{"formula": "TaO(OH)2-NHTaO(OH)2 + H2O2 reaction (aq, Ta–N cleavage, O–O retained, cluster model of oxidized Ta nitride surface)", "case": "extra explicit waters: 3, etchant: 1 M, path: new group binds to the metal first", "xc": "B3LYP-D4/C-PCM", "remark": "this method missed its lab check; the metal has fewer neighbors than in many solids, so may react far more easily than its film; the metal may hold too few waters; ωB97M-V's barriers on metals are below measured ones; forms with a further bridge, which can be much lower, were left out", "Gibbs energy rise at 25 °C (between the two points that set ωB97M-V's barrier) [kJ/mol]": 33.2}
{"formula": "amorphous Ga-Zn mixed oxide with a molar Ga-to-Zn ratio of 1:2", "case": "Ga atom (bonded to 4 O; 3.62 Å from the defect) at interstitial H (charge -1; as a hydroxyl; nearest metals Zn at 2.4 Å, Zn at 2.5 Å, Ga at 2.6 Å, Zn at 2.7 Å and Ga at 3.2 Å)", "xc": "DFT (r2SCAN)", "remark": "such values missed their lab check; a learned potential made the glass; the structure isn't a minimum in HSE06; metals trap two of the electrons, and in HSE06 such forms are almost never as stable as charge +1; includes a lasting rearrangement of the glass", "quadrupole coupling C_Q of ⁷¹Ga [MHz]": -5.9, "field-gradient asymmetry η": 0.64}
{"formula": "zinc-blende GaP", "case": "nitrogen-vacancy pair (N(P)–V(Ga)), charge -3, atom: N with 3 Ga at 1.91 Å, part of the defect", "xc": "PBEsol ΔSCF on r2SCAN geometries", "remark": "such values missed their lab check; one k-point can split like atoms by about 0.3 eV", "core-level N 1s binding-energy shift (relative to N on P's site at charge 0) [eV]": -2.01}
{"formula": "amorphous In-Zn mixed oxide with a molar In-to-Zn ratio of 1:2", "case": "O atom (bonded to 4 Zn; 3.14 Å from the defect) at an O vacancy with one H 3.9 Å away (charge -1; as H on metal; the missing O was bonded to 1 In and 3 Zn; the metals nearest to the vacant site are In at 1.7 Å, Zn at 1.8 Å, In at 2.4 Å, In at 2.5 Å and Zn at 3.2 Å)", "xc": "LAK on r2SCAN geometries", "remark": "such values missed their lab check; a learned potential made the glass; it may ionize in a larger cell; metals trap two of the electrons, and in HSE06 such forms are almost never as stable as charge +1; includes a lasting rearrangement of the glass", "quadrupole coupling C_Q of ¹⁷O [MHz]": -1.43}
{"formula": "isolated slab with 8 metal-atom layers built from bulk P42/nmc HfO2 in the (100) orientation", "case": "reference cell for hkl: 3.6 × 3.6 × 5.2 Å, O → NH substitutions per face: 1 per 37 Å²", "xc": "r2SCAN on r2SCAN+rVV10 geometries", "remark": "not checked against measurements; it may have no barrier to the lower form; only metastable", "surface energy (mean of both faces, relative to the crystal and free NH3 and H2O at 0 K) [J/m²]": 2.1, "energy relative to the bulk monoclinic (P21/c) phase and free NH3 and H2O at 0 K [meV per cation]": 755.2}
{"formula": "amorphous oxide with a metal composition of In:Ga:Zn = 5:1:6", "case": "In atom (bonded to 5 O and 1 H; to 5 O without the defect; 2.27 Å from the defect) at interstitial H (charge -1; as H on metal; nearest metals Zn at 1.7 Å, Zn at 1.9 Å, In at 2.3 Å, Zn at 2.5 Å and Zn at 3.1 Å)", "xc": "DFT (r2SCAN)", "remark": "such values missed their lab check, which had only other elements; a learned potential made the glass; usually not the lowest form at this charge; includes a lasting rearrangement of the glass", "quadrupole coupling C_Q of ¹¹⁵In [MHz]": 272, "field-gradient asymmetry η": 0.36}
{"formula": "ZrO2 glass", "case": "reaction Zr-O + CH3OH → Zr-OCH3 + H-O of one molecule with one Zr-O bond, in the product structure for one 2.01 Å bond of the attacked ZrO7 unit, selected for low transition-state energy, the leaving O bridging 2 Zr at an angle of 150°", "xc": "r2SCAN+rVV10", "remark": "a learned potential made the glass; other bonds change too; the molecule falls apart with no barrier", "Bader charge of the attacked Zr [e]": 2.66, "Bader charge of the leaving O [e]": -1.32, "Bader charge of the molecule's O [e]": -1.25, "Bader charge of the transferred H [e]": 0.61}
{"formula": "the gas-phase abstraction B(CH3)3 + NH2 → B(CH2)(CH3)2 + NH3", "xc": "PW6B95-D3(BJ)//ωB97X-D3(BJ)", "remark": "the same calculation in ωB97M-V missed its lab check on activation energies", "activation enthalpy at 298 K (from separated reactants, doublet path) [kJ/mol]": 15.3}
{"formula": "AlAs (F-43m) with Cd on 3.12% of the Al sites (6.8×10²⁰ cm⁻³)", "case": "periodic array of neutral dopants, at the undoped r2SCAN lattice, no spin-orbit coupling", "xc": "LAK on r2SCAN geometries", "remark": "not checked against measurements", "spectral weight kept by the unfolded band (at the Fermi surface) [%]": 63, "share of the band on Cd (at the Fermi surface) [%]": 7.6, "share of the band on the replaced atom before doping (at the Fermi surface) [%]": 0.6}
{"formula": "amorphous Ga-Zn mixed oxide with a molar Ga-to-Zn ratio of 1:1", "case": "O atom (bonded to 3 Ga; 2.63 Å from the defect) at an O vacancy holding one H (charge -1; as H on metal; the missing O was bonded to 2 Ga and 1 Zn; nearest metals Ga at 1.2 Å, Ga at 1.7 Å, Zn at 2.7 Å, Ga at 3.5 Å and Zn at 3.6 Å)", "xc": "LAK on r2SCAN geometries", "remark": "such values missed their lab check; a learned potential made the glass; metals trap two of the electrons", "quadrupole coupling C_Q of ¹⁷O [MHz]": 5.05}
{"formula": "TiN(111), with a full layer of NH in the places of the next N", "case": "etch step *NH + HF(g) → F (on 1 Ti) + *NH-H (HF splitting its H-F bond), surface area of 0.93 nm² per cell", "xc": "r2SCAN+rVV10", "remark": "a surface atom is also pulled from its site", "zero-point correction to the reaction energy (from the separated reactants to the product) [eV]": 0.13}
{"formula": "aqueous-phase ligand substitution [Cu(H2O)6]²⁺ + C6H8N3O2⁻ → [Cu(C6H8N3O2)(H2O)4]⁺ + 2 H2O", "case": "ligand, in any protonation state: L-histidinate", "xc": "r2SCAN-D4/SMD//B3LYP-D4 with no outer waters", "remark": "the same calculation in ωB97M-V/SMD missed its lab check; the method's mean absolute error on like measurements is 10.1 log units", "log10 of the binding constant at 25 °C": 23.2}
{"formula": "adsorbate-free W(110)", "case": "N atom (bonded to 2 C and Zr, and to W of the surface; one of 3 alike) of intact adsorbed Zr(NMe2)4, adsorbed at a surface density of 0.88 × 10¹⁴ per cm²", "xc": "r2SCAN+rVV10", "remark": "at best metastable, as a reacted form is lower", "bond length N-C [Å]": 1.47, "bond length N-Zr [Å]": 2.18, "bond length N-W (to the surface) [Å]": 2.30, "height above the adsorbate-free surface's top heavy atom [Å]": 2.4}
{"formula": "3C-SiC", "case": "chromium substituting for silicon (Cr(Si)), 3C polytype, charge +1, spin 1/2, about D2d symmetry, nucleus: Si with 4 C at 1.88 to 1.90 Å, 3.1 Å from the atom with the most spin, mean of 8 alike", "xc": "hybrid DFT (HSE06)", "remark": "the isotropic part lacks core polarization", "isotropic ²⁹Si hyperfine coupling a [MHz]": -23.6, "axial ²⁹Si hyperfine coupling b (A∥ = a + 2b) [MHz]": -1.73}
{"formula": "the reaction BH2F* → BH2* + F* on Pt(111)", "xc": "harmonic transition-state theory on rev-vdW-DF2", "remark": "this method missed its lab check on barriers; only an estimate, as no saddle converged; a reactant or product has no intact minimum", "log10 of the backward rate constant in s⁻¹ (300 °C, per site at unit coverages)": 13.1}
{"formula": "Ge_1 on Co(0001)", "xc": "transition-state theory on RPBE", "remark": "the same calculation in r2SCAN+rVV10 missed its lab check on barriers; the prefactor is assumed, and may be tenfold off; only a scale, as the barrier is under 3 kT", "rate per path of hopping in the easiest direction (25 °C) [s⁻¹]": 2.3e+12, "rate per path of hopping in the easiest direction (100 °C) [s⁻¹]": 3.6e+12, "rate per path of hopping in the easiest direction (250 °C) [s⁻¹]": 6.3e+12, "rate per path of hopping in the easiest direction (400 °C) [s⁻¹]": 9.1e+12}
{"formula": "the third transition state in the aqueous cleavage of the Si-Si bond of SiH(OSiH3)(SiH3)-SiH3 (a cluster model of silicon's native oxide) by NH2O⁻", "case": "3 further explicit waters, etchant at 1 mol/L, associative path; at this point: H transfer", "xc": "B3LYP-D4/C-PCM", "Si-Si distance (bond to the leaving group) [Å]": 4.357, "magnitude of the imaginary frequency [cm-1]": 1297}
{"formula": "RuTi", "sg": "Pm-3m", "case": "Li migration by the vacancy mechanism, on Ru's site, paired with a vacancy of Ru", "xc": "PBEsol on r2SCAN geometries", "remark": "not checked against measurements", "solute-vacancy binding energy (positive if they attract) [eV]": 0.04}
{"formula": "substitutional Sb on a Si site at the tetragonal MoSi2(110)/bcc Ta(110) coincidence interface", "case": "areal solute density 1/1.06 nm⁻², commensurate 3:7 surface cells, θ = 24.7°, ε(Ta) = 1.4%, -3.1%", "xc": "DFT (r2SCAN)", "remark": "not checked against measurements; an idealized interface, with no sites tried inside the Ta", "segregation energy from a substitutional site in bulk MoSi2 (negative if bound) (most stable site) [eV]": -0.42}
{"formula": "antimonselite (Sb2Se3)", "case": "lead substituting for antimony (Pb(Sb)), Wyckoff position 4c, coordinated by 6 Se at an average distance of 2.95 Å", "xc": "hybrid DFT (HSE06)", "remark": "spin-orbit coupling matters here, and is left out; not checked against measurements", "transition level above valence band (+1/-1) [eV]": 0.32, "transition level below conduction band (+1/-1) [eV]": 1.13}
{"formula": "the gas-phase oxidative addition Mo(CH2CHCHCH2)2 + HCl → MoH(CH2CHCHCH2)2Cl", "xc": "PW6B95-D3(BJ)//ωB97X-D3(BJ)", "remark": "the same calculation in ωB97M-V missed its lab check on transition metals' reaction enthalpies; a species has a lower, rearranged form", "reaction enthalpy at 298 K [kJ/mol]": -171.4}
{"formula": "the reaction Hacac* → acac* + H* on Rh(100)", "case": "Hacac: acetylacetone (enol), acac: acetylacetonate", "xc": "RPBE//rev-vdW-DF2", "activation barrier from the adsorbed reactant [eV]": 0.91, "energy of the transition state relative to the gas-phase reactant [eV]": 0.66}
{"formula": "amorphous In-Ga-Zn oxide (In:Ga:Zn = 1:4:1)", "case": "Zn atom (bonded to 5 O; to 4 O without the defect; 2.61 Å from the defect) at an O vacancy (charge +2; the missing O was bonded to 1 Ga and 2 Zn; nearest metals Ga at 2.2 Å, Zn at 2.4 Å, Zn at 2.6 Å, Ga at 3.2 Å and Ga at 3.5 Å)", "xc": "LAK on r2SCAN geometries", "remark": "such values missed their lab check; a learned potential made the glass; includes a lasting rearrangement of the glass", "quadrupole coupling C_Q of ⁶⁷Zn [MHz]": -33.3}
{"formula": "initially bare rutile GeO2(110), after replacing 0.9 O per nm² by S", "case": "surface area of 1.07 nm² per cell", "xc": "r2SCAN+rVV10", "remark": "from a provisional projection; sensitive to the slab's thickness", "mean S-Ge ICOHP (added S bonded to 2 Ge) [eV]": -6.37, "mean S-Ge bond order ICOBI (added S bonded to 2 Ge)": 0.85}